GGA-PBEsol gives Li2MgBi in P4/mmm a mean atomic volume of 21.0 Å3/atom. GGA-PBEsol gives a neutral Sc monovacancy (V_Sc) (site 3 of 3) in ordered Sc0.6In0.2Al0.2N in Imm2, No. 44 (30-atom cell) (remark: doubtful) a total spin magnetic moment of the cell of 0.258 Bohr magnetons and a largest single-site spin moment (m_max) of 0.102 Bohr magnetons.